formula & symmetry & case & theory & lowest optical phonon at the zone centre (negative if imaginary) [cm⁻¹] \\
\hline
Sn$_{2}$S$_{3}$Te & P$\bar{3}$m1 & (0001) in-plane biaxial strain of +1% & SevenNet-0+D3(BJ) (machine-learned potential) & 47.89 \\